When an interstitial H atom close to the interface between SiO₂ and Si(001) (model no. 2) (1.4 Å into the Si from interface 1, bonded to 2 Si at charge +1, bonded to 1 Si at charge -1) is calculated with HSE06 hybrid DFT (remark: one site in one model; includes a wider rearrangement of the stack; this method missed its lab check), the transition level above valence band of amorphous SiO2 (0/-1) is 4.67 eV and the transition level below conduction band of amorphous SiO2 (0/-1) is 2.80 eV.
When an interstitial C atom close to the interface between SiO₂ and 4H-SiC(112̄0) (0.7 Å into the amorphous SiO2 from interface 2, bonded to 1 C + 1 O at charge +2, bonded to 1 C + 1 O + 1 Si at charge -2) is calculated with HSE06 hybrid DFT (remark: one site in one model; a metastable level; this method missed its lab check), the transition level above valence band of amorphous SiO2 (+1/0) is 2.46 eV and the transition level below conduction band of amorphous SiO2 (+1/0) is 5.01 eV.
When an O vacancy near the interface of orthorhombic HfO₂(100) on amorphous SiO₂ (1.8 Å into the orthorhombic HfO2 from interface 2, at a site bonded to 3 Hf) is calculated with HSE06 hybrid DFT (remark: one site in one model; not converged with the cell's size; this method missed its lab check), the transition level above valence band of amorphous SiO2 (+1/0) is 4.45 eV, the transition level below conduction band of amorphous SiO2 (+1/0) is 3.02 eV, the transition level above valence band of orthorhombic HfO2 (0/-2) is 5.13 eV, the transition level below conduction band of orthorhombic HfO2 (0/-2) is 0.90 eV, the transition level above valence band of amorphous SiO2 (0/-2) is 5.54 eV and the transition level below conduction band of amorphous SiO2 (0/-2) is 1.93 eV.
We ran HSE06 hybrid DFT on interstitial Zn near the interface of amorphous SiO2 on amorphous InGaZnO4 (model 2) (3.9 Å into the amorphous SiO2 from interface 2, bonded to 3 O at charge +2, unbonded at charge 0) (remark: one site in one model; one charge is only metastable; not converged with the cell's size; its depth differs with its charge; this method missed its lab check) and found that its transition level above valence band of amorphous SiO2 (+2/0) is 4.71 eV and its transition level below conduction band of amorphous SiO2 (+2/0) is 2.76 eV.
We ran HSE06 hybrid DFT on substitutional N on the O site near the interface of SiO₂ on the polar faces of Al₀.₂₅Ga₀.₇₅N (1.1 Å into the amorphous SiO2 from interface 1, the metal face, (0001), of Al0.25Ga0.75N against SiO2, at a site bonded to 1 Al + 1 Si) (remark: one site in one model; this method missed its lab check) and found that its transition level above valence band of amorphous SiO2 (+1/0) is 2.67 eV, its transition level below conduction band of amorphous SiO2 (+1/0) is 4.81 eV, its transition level above valence band of Al0.25Ga0.75N (0/-1) is 2.64 eV, its transition level below conduction band of Al0.25Ga0.75N (0/-1) is 1.08 eV, its transition level above valence band of amorphous SiO2 (0/-1) is 3.63 eV and its transition level below conduction band of amorphous SiO2 (0/-1) is 3.84 eV.